Calculated properties

1. InGeSe3 (space group R-3), wavelength: 470, thickness: 400, diameter: 20, bias: 0.8, gap: HSE06, bands: semilocal: AMSET (on r2SCAN's bands) μ_n (photodiode) 314.0 cm2/V·s, μ_h (photodiode) 26.6 cm2/V·s